DFT results

We ran optB88-vdW//rev-vdW-DF2 on HI* → H* + I* on Ru(0001) (remark: the same calculation in rev-vdW-DF2 missed its lab check; the path may rise further; only an estimate, as no saddle converged) and found that its forward activation barrier from the adsorbed reactant is 0.00 eV and its apparent activation barrier, referenced to the gas-phase reactant is -0.76 eV.
We ran rev-vdW-DF2 on *MoI3 → *MoI2 + *I over Mo(110) (remark: this method missed its lab check; a bond is so stretched that an adsorbate may be little more than its pieces; the barrier may be too low, as DFT didn't follow the whole path) and found that its forward activation barrier from the adsorbed reactant is 0.14 eV.